Computed values

Crystal	System	Method	Force pulling the In back (at 11.42 fs) [eV/Å]	Force pulling the In back (at 22.16 fs) [eV/Å]	Force pulling the In back (at 33.76 fs) [eV/Å]	Force pulling the In back (at 46.1 fs) [eV/Å]	Force pulling the In back (at 59.28 fs) [eV/Å]	Force pulling the In back (at 73.63 fs) [eV/Å]
bare bixbyite In2O3(111)	recoil ejection of In from the surface, kick 25° from the outward normal at a random open azimuth to the In atom, which has 5 In-O bonds to the surface and lies 0.87 Å below the highest atom, 1.78 nm² cell at 0 K, one trajectory after a recoil of 17.47 eV	r²SCAN molecular dynamics	2.70	3.20	2.37	2.79	3.41	1.57